| Formula | Symmetry | System | Method | Remark | Result |
|---|---|---|---|---|---|
| α-Al$_{2}$O$_{3}$ | - | Zn-vacancy pair (Zn$_\text{Al}$–v$_\text{Al}$), in its lowest form at each charge | HSE06 hybrid DFT | the spin is unsure; the supercell may bias an open shell's anisotropy; not checked against measurements | slope of the formation energy with tensile biaxial strain in the (001) plane (charge -1, Fermi level at the valence band top) -306 meV/%; slope of the formation energy with tensile strain under uniaxial stress along [100] (charge -1, Fermi level at the valence band top, minimum over orientations) -120 meV/%; slope of the formation energy with tensile strain under uniaxial stress along [100] (charge -1, Fermi level at the valence band top, maximum over orientations) -98 meV/% |
| the gas-phase ligand exchange AlH(CH3)2 + BBr3 → AlH(CH3)Br + BBr2CH3 | - | - | ωB97M-V//ωB97X-D3(BJ) | not checked against measurements | activation enthalpy at 298 K (from separated reactants, singlet path) 2.7 kJ/mol |
| β-Si$_{3}$N$_{4}$(0001) with NH$_{2}$ and NH coverages of 6.0 and 6.0 nm⁻² | - | band of the antisymmetric N-H stretch of weakly hydrogen-bonded NH2 bonded to Si (one mode per cell) at the reacting site after the step N-H* + Hf(NEtMe)4 → N-Hf(NEtMe)3* + HNEtMe, 1.5 nm² cell | r2SCAN+rVV10 | the product may have lower forms | mean length of the stretching bonds 1.011 Å; Cartesian force constant between the bond's two atoms (along the bond) 41.8 eV/Å²; hydrogen-bond length from H to N 2.34 Å |
| α-cristobalite SiO2(101) with 4.9 single silanols per nm² | - | band of the antisymmetric C-H stretch of CH3 bonded to Si (6 modes per cell) at the reacting site before the step O-SiMe3* + AlCl3 → O-AlCl2* + SiMe3Cl (earlier: SiMe3(NMe2) binds at O-H and loses NMe2 as HNMe2), 1.6 nm² cell | r2SCAN+rVV10 | such values missed their lab check in r2SCAN+rVV10 | harmonic wavenumber (intensity-weighted mean) 3094 cm-1; anharmonic wavenumber (Morse estimate) 2968 cm-1; harmonic wavenumber with D in place of H 2288 cm-1 |
| F-covered Si(110) with one adatom bound to each topmost Si | - | etch step F2(g) → F (on the site's neighbour Si) + F (on the site's own Si), with the surface's Si-Si parted (the first reaction of F2 near the Si-Si back bond of (*Si)(*SiF)2SiF), 1.25 nm² cell | rev-vdW-DF2//r2SCAN+rVV10 | not checked against measurements | adsorption energy before reaction (negative if bound) -0.10 eV; reaction energy (from the separated reactants to the product) -6.49 eV |
| anatase TiO2 with 1 Gd for Ti and 1 Ta for Ti in 16 formula units | - | lowest arrangement found, stress-free, space group P1 | r2SCAN+rVV10 | not checked against measurements | shortest lattice constant 3.806 Å; middle lattice constant 3.810 Å; longest lattice constant 9.748 Å; volume per formula unit 35.33 Å³; largest displacement from an ideal site 0.29 Å |
| alpha-GaN | - | Li-S pair (Li$_\text{Ga}$–S$_\text{N}$), charge 0, spin 1/2, about Cs symmetry, nucleus: Ga with 4 N at 1.92 to 1.97 Å, 1.97 Å from the atom with the most spin | HSE06 hybrid DFT | the isotropic part lacks core polarization | principal ⁶⁹Ga hyperfine value (smallest in size) -87.6 MHz; principal ⁶⁹Ga hyperfine value (middle in size) -96.9 MHz; principal ⁶⁹Ga hyperfine value (largest in size) -98.3 MHz |
| amorphous gallium-zinc oxide (1:1 Ga:Zn) | - | O atom (neighbours Ga at 1.91 Å (which has 4 O), Ga at 1.94 Å (4 O), Zn at 2.03 Å (4 O), Zn at 2.19 Å (3 O); 3.31 Å from the defect) at an O vacancy holding one H (charge 0; as H on metal; the missing O was bonded to 1 Ga and 3 Zn; nearest metals Zn at 1.7 Å, Zn at 2.0 Å, Ga at 2.2 Å, Zn at 2.7 Å and Zn at 3.0 Å) | LAK on r2SCAN geometries | not checked against measurements; a learned potential made the glass; it may ionize in a larger cell; this form is never the stable one in HSE06 | isotropic ¹⁷O hyperfine coupling -60.2 MHz; principal ¹⁷O hyperfine value (smallest in size) -53.1 MHz; principal ¹⁷O hyperfine value (middle in size) -53.3 MHz; principal ¹⁷O hyperfine value (largest in size) -74.3 MHz |
| glassy GeSe$_{2}$ | - | reaction Ge-Se + H2 → Ge-H + H-Se of one molecule with one Ge-Se bond, at one 2.53 Å bond picked for a low transition state, with the attacked Ge bonded to 3 Se, and the leaving Se to 2 Ge at an angle of 89° to the bond | r2SCAN+rVV10 | a learned potential made the glass | zero-point correction to the energy of the molecule beside the bond before it reacts (relative to the free gas and the empty glass) 0.08 eV; zero-point correction to the transition-state energy (relative to the free gas and the empty glass) 0.08 eV; zero-point correction to the reaction energy (from the free gas and the empty glass) 0.13 eV |
| polar o-ZrO$_{2}$ with 12.5% of the cations replaced by Ce | - | (001) film at +2% biaxial strain, one quasi-random Zr28Ce4O64 cell, uniform polarization reversal with oxygen crossing the cation planes, through Pbcm | DFT (PBEsol) | not checked against measurements | switching barrier 140.8 meV per formula unit; energy of the reversed state relative to the start, with the dopants left in place -0.3 meV per formula unit; spontaneous polarization (half the charge switched along c) 73.3 μC/cm² |
| o-HfO$_{2}$ | Pca2$_{1}$ | F-Y pair (F$_\text{O}$–Y$_\text{Hf}$), charge -1, spin 1/2, on the O site with 3 Hf at a mean 2.10 Å, about C1 symmetry, nucleus: Hf with 6 O at 2.07 to 2.40 Å and 1 F at 2.16 Å, with the most spin | DD-PBE0 on HSE06 geometries | hardly checked against measurements for such a metal; this charge is never the stable one; the electron may be partly the host's own; the orbital term is left out, and may be large; the isotropic part lacks core polarization | isotropic ¹⁷⁷Hf hyperfine coupling a 0.94 MHz; axial ¹⁷⁷Hf hyperfine coupling b (A∥ = a + 2b) 7.27 MHz |
| W(110) surface, no adsorbates or surface termination groups | - | reaction B2H6 → H* + B2H5* (dissociative adsorption), 1.13 nm² cell | RPBE//r2SCAN+rVV10 | r2SCAN+rVV10 missed its lab check on barriers; a higher saddle may lie on the way; a lower path may exist; other bonds change too; the saddle covers only a later part of the step; the saddle covers only part of the step | reverse barrier 0.68 eV |
| the aqueous cleavage of the Si-Ge bond of Si(OH)3-GeH3 (a cluster model of SiGe) by HF2⁻ with NH4⁺ | - | 3 further explicit waters, etchant at 1 mol/L, its parts already together, associative path | r2SCAN-D4/SMD//B3LYP-D4 | this method missed its lab check | Gibbs energy of the product complex relative to the separated reactants (25 °C) -92.0 kJ/mol |
| perovskite BaTiO3 with 1 Ca for Ti and 1 O vacancy in 8 formula units | - | lowest arrangement found, stress-free, space group P1, pseudocubic axes a ≤ b ≤ c | DFT (PBEsol) | not checked against measurements; functionals give different space groups; the cell is polar, so this may be a frozen ferroelectric's response; includes local shifts around the defects | ionic polarization from formal charges 21.6 μC/cm² |
| non-crystalline Ga$_{2}$O$_{3}$ | - | O atom (bonded to 3 Ga at 1.86 to 1.88 Å), defect-free, quenched sample 6 | r2SCAN with semicore states | such values missed their lab check; a learned potential made the glass | quadrupole coupling C_Q of ¹⁷O 6.79 MHz |
| TiN | Fm$\bar{3}$m | open step along [11$\bar{2}$] on the N-terminated (111) surface, unreconstructed, one layer high, from the vicinal (7 11 9) surface with terraces 13.4 Å wide, second lowest-energy edge termination in PBEsol at midway chemical potentials, whose least coordinated atom is N with 2 neighbours, stoichiometric, for the N atom with 2 neighbours within 2.53 Å | DFT (PBEsol) | - | outward displacement from the bulk site (normal to the vicinal surface) -0.22 Å; mean change in its bond lengths from the bulk -14.9 % |
| clean rutile SnO$_{2}$(110) | - | ordered monolayer of the phosphonic acid C2H7O3P (R-PO(OH)2 → RPO3H* + H*, R = ethyl, H* on a surface anion) | optB88-vdW on rev-vdW-DF2 geometries | not checked against measurements; sensitive to the slab's thickness; a small difference, which magnifies errors; at one density or more, not every molecule is bonded to the surface; at one density or more, a proton has passed between the heads, so the equation gives their average form | reaction energy per added molecule (on going from 3.11 to 4.66 per nm², negative if favourable) -1.4 eV |
| adsorbate-free GaAs(110) at an in-plane lattice strain of −3.0% | - | reaction PH3(g) → PH2* + H* (dissociative adsorption; PH2 goes to the Ga atom and H to the As atom) at two bonded surface atoms (bare Ga and bare As), 1.27 nm² cell | r2SCAN+rVV10 | - | zero-point correction to the activation barrier (from the adsorbed state) -0.12 eV; zero-point correction to the transition-state energy (relative to the separated reactants) -0.04 eV; zero-point correction to the adsorption energy before reaction 0.08 eV; zero-point correction to the reaction energy (from the separated reactants to the product) 0.03 eV |
| ZrCp(NMe2)3 adsorbed on a free monolayer of WSe2 | - | coverage 0.66 per nm², intact | RPBE-D3//r2SCAN+rVV10 | not checked against measurements | adsorption energy (negative if bound) -0.90 eV |
| CdS | F-43m | cleavage on the (111) plane | r2SCAN meta-GGA | this method missed its lab check; may depend on the slab's thickness; leaves out plastic flow and lattice trapping | Griffith mode-I fracture toughness (lowest over the crack front's directions) 0.259 MPa m^0.5; Griffith mode-I fracture toughness (highest over the crack front's directions) 0.267 MPa m^0.5 |
| MoN | Pnma | Ir diffusion via vacancies, on Mo's site, paired with a vacancy of Mo, axes b < c < a | optB86b-vdW on r2SCAN geometries | not checked against measurements; the perfect host can distort, which makes this less sure | solute-vacancy binding energy (positive if they attract) 0.58 eV |
| glassy GeSe | - | reaction Ge-Ge + HF → Ge-F + H-Ge of one molecule with one Ge-Ge bond, mean over 3 typical bonds | rev-vdW-DF2 on r2SCAN+rVV10 geometries | the same calculation in r2SCAN+rVV10 missed its lab check on reaction energies; a learned potential made the glass; many such bonds gave no path | reaction energy (from the free gas and the empty glass, negative if favourable) 0.31 eV |
| AlF$_{3}$ | - | Al recoil, α-AlF3 structure, bonded to 6 F, 176-atom cell at 0 K, kicked along [-0.28 1 -0.72 -0.28], 24° from pointing at a bonded neighbour, on a line that passes 0.8 Å from the F atom 1.6 Å ahead, one trajectory after a recoil of 74 eV | r2SCAN meta-GGA | not checked against measurements | potential energy over the perfect crystal's (at the trajectory's highest frame) 47.14 eV |
| heavily arsenic-doped GaN (P63mc, 2.78% of the nitrogen replaced, 1.2×10²¹ dopant atoms/cm³) | - | periodic array of neutral dopants, at the undoped r2SCAN lattice, no spin-orbit coupling | HSE06 on r2SCAN geometries | not checked against measurements | band velocity relative to the undoped band's (corrected for the array's band folding, conduction band, at the level that one electron per dopant would reach) 0.99; spectral weight kept by the unfolded band (conduction band, at the level that one electron per dopant would reach) 93 %; share of the band on As (conduction band, at the level that one electron per dopant would reach) 0.7 %; share of the band on the replaced atom before doping (conduction band, at the level that one electron per dopant would reach) 1.8 % |